Simulation summary

rev-vdW-DF2 gives the lutetium indium telluride LuInTe3 (Cmc21, orthorhombic) a conduction-band effective mass of 0.30 m_0.
DFT-PBEsol predicts that Zn3Hg3Se5Te (P3m1, trigonal) has an isotropic shear modulus μ (Hill approximation) of 18.11 GPa, an E_VRH of 48.81 GPa, an elastic stiffness constant C11 of 78.00 GPa, an elastic stiffness constant C12 of 38.83 GPa, an elastic stiffness constant C13 of 38.06 GPa and an elastic stiffness constant C33 of 97.90 GPa.
r2SCAN+D3(BJ) gives C6H4BrNO (P21, monoclinic) (P = 1 GPa) a frequency of the lowest Γ-point optical mode (negative values denote imaginary frequencies) of 44.51 cm^-1.
r2SCAN+rVV10 gives Fe3As2O8 (P-1, triclinic) ((001) biaxial strain, ε = +1%) a magnetization M of 0.92 μB/atom.
DFT-HSE06 gives KAuS2 (Cmcm) a calculated Eg (direct) of 2.330 eV.
SevenNet-0 (machine-learned potential) gives the titanium niobium oxide TiNbO4 (C2/m, monoclinic) a compression modulus of 155 GPa.
DFT-r2SCAN gives the Co-In-Ni compound CoIn2Ni2 (I4mm, tetragonal) (remark: doubtful: it includes the strain energy of another functional's geometry) a formation energy per atom of 0.02 eV per atom.
MACE-MPA-0 (machine-learned potential) predicts that the Zr-Au compound ZrAu8 (I4/mmm, tetragonal) (remark: without LO-TO splitting) has a highest phonon wavenumber at q = 0 (without LO–TO splitting) of 152 cm^-1.
rev-vdW-DF2 gives Zn2Sc2S2Se3 (P-3m1, trigonal) a conduction-band effective mass of 0.45 m_0.
GAM gives PbHg4S5 (I4/mmm) (at 0.5 GPa) a calculated bandgap energy of 0.00 eV.
DFT (LDA) predicts that the iron ruthenium antimonide FeRu6Sb (P4/mmm, tetragonal) (at the lattice parameters of FeNi6Sb) has a calculated bandgap energy of 0.00 eV.
r2SCAN+D3(BJ) gives C9H9ClO3 (P21, monoclinic) (P = 2 GPa) (remark: without LO-TO splitting) a highest phonon wavenumber at q = 0 (without LO–TO splitting) of 3250 cm^-1.
DFT (LDA) predicts that the rubidium lithium mercury telluride RbLiHgTe2 (I-4m2, tetragonal) has a formation energy per atom of -0.78 eV per atom.
DFT-HSE06 gives the Nb-Ru-Al compound NbRu5Al4 (P4/mmm, tetragonal) (P = 5 GPa) a calculated bandgap energy of 0.00 eV.
PET-OMat-S (machine-learned potential) gives ZrCrSi4C6 (Pmm2) (-1% uniaxial strain along [001]) an elastic strain energy of 0.745 meV/atom and an applied uniaxial stress (σ > 0 for tension) of -2.129 GPa.
PET-OMAD-S (machine-learned potential) gives the zinc gallium tin nitride ZnGa2SnN4 (Pm, monoclinic) a formation energy per atom of -0.30 eV per atom.